DFT results

At the a collision-limit estimate on ωB97M(2)//PBE0-D3(BJ) level, the gas-phase reaction GaH2 → GaH + H (remark: not checked against measurements) shows a log₁₀ of the upper-bound high-pressure-limit rate coefficient in s⁻¹ at 200 °C of -3.1, a log₁₀ of the upper-bound high-pressure-limit rate coefficient in s⁻¹ at 300 °C of 0.1 and a log₁₀ of the upper-bound high-pressure-limit rate coefficient in s⁻¹ at 400 °C of 2.4. According to a collision-limit estimate on ωB97M-V//PBE0-D3(BJ), the gas-phase reaction InMe2(CH2tBu) → InMe2 + CH2tBu (remark: not checked against measurements) has a log₁₀ of the upper-bound high-pressure-limit rate coefficient in s⁻¹ at 200 °C of -8.7, a log₁₀ of the upper-bound high-pressure-limit rate coefficient in s⁻¹ at 300 °C of -3.7 and a log₁₀ of the upper-bound high-pressure-limit rate coefficient in s⁻¹ at 400 °C of -0.2. According to a collision-limit estimate on ωB97M-V//PBE0-D3(BJ), the gas-phase reaction SnMe3(NEtMe) → SnMe2(NEtMe) + Me (remark: not checked against measurements) has a log₁₀ of the upper-bound high-pressure-limit rate coefficient in s⁻¹ at 200 °C of -12.4, a log₁₀ of the upper-bound high-pressure-limit rate coefficient in s⁻¹ at 300 °C of -7.0 and a log₁₀ of the upper-bound high-pressure-limit rate coefficient in s⁻¹ at 400 °C of -3.3. At the a collision-limit estimate on CCSD(T)//PBE0-D3(BJ) level, the gas-phase reaction Al(allyl)3 → Al(allyl)2 + allyl (remark: not checked against measurements; the program warned about an electronic state) shows a log₁₀ of the upper-bound high-pressure-limit rate coefficient in s⁻¹ at 200 °C of -10.3, a log₁₀ of the upper-bound high-pressure-limit rate coefficient in s⁻¹ at 300 °C of -5.1 and a log₁₀ of the upper-bound high-pressure-limit rate coefficient in s⁻¹ at 400 °C of -1.4. According to a collision-limit estimate on PBE0-D3(BJ), the gas-phase reaction Ru(thd)2(CO)2 → Ru(thd)2(CO) + CO (thd: 2,2,6,6-tetramethyl-3,5-heptanedionato) (remark: not checked against measurements) has a log₁₀ of the upper-bound high-pressure-limit rate coefficient in s⁻¹ at 200 °C of -1.7, a log₁₀ of the upper-bound high-pressure-limit rate coefficient in s⁻¹ at 300 °C of 1.7 and a log₁₀ of the upper-bound high-pressure-limit rate coefficient in s⁻¹ at 400 °C of 4.1. According to a collision-limit estimate on PBE0-D3(BJ), the gas-phase reaction AsCl2I → AsCl2 + I (remark: not checked against measurements) has a log₁₀ of the upper-bound high-pressure-limit rate coefficient in s⁻¹ at 200 °C of -4.8, a log₁₀ of the upper-bound high-pressure-limit rate coefficient in s⁻¹ at 300 °C of -1.1 and a log₁₀ of the upper-bound high-pressure-limit rate coefficient in s⁻¹ at 400 °C of 1.4. According to a collision-limit estimate on r2SCAN-D4//PBE0-D3(BJ), the gas-phase reaction GaMe2(nBu) → GaMe2 + nBu (remark: not checked against measurements) has a log₁₀ of the upper-bound high-pressure-limit rate coefficient in s⁻¹ at 200 °C of -10.3, a log₁₀ of the upper-bound high-pressure-limit rate coefficient in s⁻¹ at 300 °C of -5.0 and a log₁₀ of the upper-bound high-pressure-limit rate coefficient in s⁻¹ at 400 °C of -1.2. At the a collision-limit estimate on PBE0-D3(BJ) level, the gas-phase reaction Sn(SMe)4 → Sn(SMe)3 + SMe (remark: not checked against measurements) shows a log₁₀ of the upper-bound high-pressure-limit rate coefficient in s⁻¹ at 200 °C of -9.6, a log₁₀ of the upper-bound high-pressure-limit rate coefficient in s⁻¹ at 300 °C of -4.4 and a log₁₀ of the upper-bound high-pressure-limit rate coefficient in s⁻¹ at 400 °C of -0.8. At the a collision-limit estimate on r2SCAN-D4//PBE0-D3(BJ) level, the gas-phase reaction Zn(CF3)2 → Zn(CF3) + CF3 (remark: not checked against measurements) shows a log₁₀ of the upper-bound high-pressure-limit rate coefficient in s⁻¹ at 200 °C of -10.7, a log₁₀ of the upper-bound high-pressure-limit rate coefficient in s⁻¹ at 300 °C of -5.5 and a log₁₀ of the upper-bound high-pressure-limit rate coefficient in s⁻¹ at 400 °C of -1.8. At the a collision-limit estimate on PBE0-D3(BJ) level, the gas-phase reaction HfH → Hf + H (remark: not checked against measurements; spin-orbit coupling is treated only roughly) shows a log₁₀ of the upper-bound high-pressure-limit rate coefficient in s⁻¹ at 200 °C of -11.2, a log₁₀ of the upper-bound high-pressure-limit rate coefficient in s⁻¹ at 300 °C of -6.6 and a log₁₀ of the upper-bound high-pressure-limit rate coefficient in s⁻¹ at 400 °C of -3.4. At the a collision-limit estimate on ωB97M-V//PBE0-D3(BJ) level, the gas-phase reaction MoCl5(NEt2) → MoCl5 + NEt2 (remark: not checked against measurements; unsure, as CCSD(T) disagrees; spin-contaminated) shows a log₁₀ of the upper-bound high-pressure-limit rate coefficient in s⁻¹ at 200 °C of 8.3, a log₁₀ of the upper-bound high-pressure-limit rate coefficient in s⁻¹ at 300 °C of 10.3 and a log₁₀ of the upper-bound high-pressure-limit rate coefficient in s⁻¹ at 400 °C of 11.7. According to a collision-limit estimate on CCSD(T)//PBE0-D3(BJ), the gas-phase reaction InF3(CO) → InF3 + CO (remark: not checked against measurements) has a log₁₀ of the upper-bound high-pressure-limit rate coefficient in s⁻¹ at 200 °C of 11.4, a log₁₀ of the upper-bound high-pressure-limit rate coefficient in s⁻¹ at 300 °C of 12.2 and a log₁₀ of the upper-bound high-pressure-limit rate coefficient in s⁻¹ at 400 °C of 12.8.